We ran r2SCAN+rVV10 on a polar o-phase (Pca21) Hf0.5Zr0.5O2 (101) film with 12 layers of metal ions and vacuum on both sides (polar c axis, layer-by-layer Hf/Zr ordering, no adsorbates) (remark: not checked against measurements; it may have no barrier to the lower form; only metastable) and found that its ⟨d_M–O⟩ for μ_2-O at the negative polar surface is 1.99 Å, its mean Bader charge q_B of oxygen with 2 cation neighbours at the negatively polarised face is -1.24 e, its ⟨d_M–O⟩ for μ_3-O at the negative polar surface is 2.14 Å and its mean Bader charge q_B of oxygen with 3 cation neighbours at the negatively polarised face is -1.31 e.
We ran r2SCAN+rVV10 on an unsupported (100) thin film of polar orthorhombic HfO2 (space group Pmn21) with a thickness of 8 metal-atom layers (indices defined for lattice constants 3.4, 5.1, 3.8 Å, nothing adsorbed) (remark: not checked against measurements) and found that its average bond length of 2-fold coordinated surface O is 2.01 Å, its average Bader charge on surface O atoms bonded to 2 cations is -1.29 e, its average bond length of 3-fold coordinated surface O is 2.14 Å and its average Bader charge on surface O atoms bonded to 3 cations is -1.33 e.